* the gas-phase dissociation ZnMe2(NH3) → ZnMe2 + NH3: r²SCAN-D4//ωB97X-D3(BJ) (remark: not checked against measurements) bond dissociation energy at 0 K 0.29 eV
* vapor-phase elimination of atomic Cl from CFCl2 to give CFCl: ωB97M-V//ωB97X-D3(BJ) (remark: not checked against measurements) bond dissociation energy at 0 K 2.48 eV
* the gas-phase dissociation IrOI → IrI + O: B2GP-PLYP-D3(BJ)//ωB97X-D3(BJ) (remark: not checked against measurements; a ground state's spin is unsure) bond dissociation energy at 0 K 5.08 eV
* vapor-phase elimination of atomic I from CBrI to give CBr: r²SCAN-D4//ωB97X-D3(BJ) (remark: not checked against measurements) bond dissociation energy at 0 K 2.10 eV
* cleavage of the W(CO)(N2)–CO bond in gas-phase W(CO)2(N2): r²SCAN-D4//ωB97X-D3(BJ) (remark: not checked against measurements; a ground state's spin is unsure) bond dissociation energy at 0 K 2.94 eV
* cleavage of the Co(CO)–SiH3 bond in gas-phase Co(SiH3)(CO): CCSD(T)//ωB97X-D3(BJ) (remark: not checked against measurements) bond dissociation energy at 0 K 2.66 eV
* gas-phase dissociation ZrCp(NH2)3 → Zr(NH2)3 + Cp: ωB97M-V//ωB97X-D3(BJ) (remark: not checked against measurements) bond dissociation energy at 0 K 4.14 eV
* CHF=CF(g) dissociating to C2HF(g) and F(g), parent molecule: 1,2-difluorovinyl radical: PBE0-D3(BJ)//ωB97X-D3(BJ) (remark: not checked against measurements) bond dissociation energy at 0 K 2.57 eV
* the gas-phase dissociation SiCpCl → SiCp + Cl: CCSD(T)//ωB97X-D3(BJ) (remark: not checked against measurements) bond dissociation energy at 0 K 4.48 eV
* gas-phase dissociation PEt2 → PEt + C2H5: B2GP-PLYP-D3(BJ)//ωB97X-D3(BJ) (remark: not checked against measurements) bond dissociation energy at 0 K 2.71 eV
* the gas-phase dissociation V(O)H → VH + O: B2GP-PLYP-D3(BJ)//ωB97X-D3(BJ) (remark: not checked against measurements) bond dissociation energy at 0 K 6.54 eV
* the gas-phase dissociation SiF2(OMe) → SiF(OMe) + F: CCSD(T)//ωB97X-D3(BJ) (remark: not checked against measurements) bond dissociation energy at 0 K 4.48 eV
* gas-phase dissociation GeCl3(NEtMe) → GeCl3 + NEtMe: PBE0-D3(BJ)//ωB97X-D3(BJ) (remark: not checked against measurements) bond dissociation energy at 0 K 2.89 eV
* vapor-phase elimination of atomic H from C2H2 to give C2H, parent molecule: acetylene: ωB97M-V//ωB97X-D3(BJ) (remark: not checked against measurements) bond dissociation energy at 0 K 5.82 eV
* the gas-phase dissociation Mo(CO)5(PF3) → Mo(CO)4(PF3) + CO: B2GP-PLYP-D3(BJ)//ωB97X-D3(BJ) (remark: not checked against measurements) bond dissociation energy at 0 K 1.80 eV
* vapor-phase elimination of atomic O from SeOF4 to give SeF4: B2GP-PLYP-D3(BJ)//ωB97X-D3(BJ) (remark: not checked against measurements) bond dissociation energy at 0 K 1.77 eV
* the gas-phase dissociation SiF2Br2 → SiFBr2 + F: r²SCAN-D4//ωB97X-D3(BJ) (remark: not checked against measurements) bond dissociation energy at 0 K 6.44 eV
* the gas-phase dissociation ZnMe(nPr) → Zn(nPr) + CH3: r²SCAN-D4//ωB97X-D3(BJ) (remark: not checked against measurements) bond dissociation energy at 0 K 2.86 eV
* the gas-phase dissociation SnH2(py) → SnH2 + pyridine, py: pyridine: B2GP-PLYP-D3(BJ)//ωB97X-D3(BJ) (remark: not checked against measurements) bond dissociation energy at 0 K 0.99 eV
* gas-phase dissociation AsH2(OtBu) → AsH(OtBu) + H: ωB97M-V//ωB97X-D3(BJ) (remark: not checked against measurements) bond dissociation energy at 0 K 2.88 eV
* the gas-phase dissociation HfCl2I → HfClI + Cl: r²SCAN-D4//ωB97X-D3(BJ) (remark: not checked against measurements) bond dissociation energy at 0 K 5.42 eV
* vapor-phase elimination of atomic H from SiH2(CF3) to give SiH(CF3): PBE0-D3(BJ)//ωB97X-D3(BJ) (remark: not checked against measurements) bond dissociation energy at 0 K 2.93 eV
* vapor-phase elimination of atomic H from YH2(OH) to give YH(OH): r²SCAN-D4//ωB97X-D3(BJ) (remark: not checked against measurements) bond dissociation energy at 0 K 2.88 eV
* cleavage of the Co(CO)2–SiH3 bond in gas-phase Co(SiH3)(CO)2: r²SCAN-D4//ωB97X-D3(BJ) (remark: not checked against measurements; the double hybrid and the other functionals disagree; a ground state's spin is unsure) bond dissociation energy at 0 K 1.80 eV
* gas-phase dissociation SnMe3(NSi2H6) → SnMe2(NSi2H6) + CH3: B2GP-PLYP-D3(BJ)//ωB97X-D3(BJ) (remark: not checked against measurements) bond dissociation energy at 0 K 2.91 eV
* vapor-phase elimination of atomic Cl from SnCl(OH)2 to give Sn(OH)2: r²SCAN-D4//ωB97X-D3(BJ) (remark: not checked against measurements) bond dissociation energy at 0 K 2.02 eV
* gas-phase dissociation HfF4(thf) → HfF3(thf) + F, thf: tetrahydrofuran: r²SCAN-D4//ωB97X-D3(BJ) (remark: not checked against measurements) bond dissociation energy at 0 K 6.98 eV
* the gas-phase dissociation TaCl3Br → TaCl2Br + Cl: CCSD(T)//ωB97X-D3(BJ) (remark: not checked against measurements; a ground state's spin is unsure) bond dissociation energy at 0 K 4.40 eV
* gas-phase dissociation Ta(NEt)Br3 → Ta(NEt)Br2 + Br: PBE0-D3(BJ)//ωB97X-D3(BJ) (remark: not checked against measurements) bond dissociation energy at 0 K 4.25 eV
* Ta + Br dissociation channel of the isolated TaBr molecule: r²SCAN-D4//ωB97X-D3(BJ) (remark: not checked against measurements; includes a large, rough spin-orbit shift; a ground state's spin is unsure; an atom's spin-orbit lowering may be too small) bond dissociation energy at 0 K 3.76 eV
* the gas-phase dissociation GaBr2I → GaBr2 + I: B2GP-PLYP-D3(BJ)//ωB97X-D3(BJ) (remark: not checked against measurements) bond dissociation energy at 0 K 2.88 eV
* gas-phase dissociation MoCp(OMe)2 → Mo(OMe)2 + Cp: B2GP-PLYP-D3(BJ)//ωB97X-D3(BJ) (remark: not checked against measurements; a ground state's spin is unsure) bond dissociation energy at 0 K 3.72 eV